DFT results

[PBEsol] orthorhombic MnAl6, Ni-for-Al substitution (site 1 of 3), 1/24 substitution: energy of substitution = -0.30 eV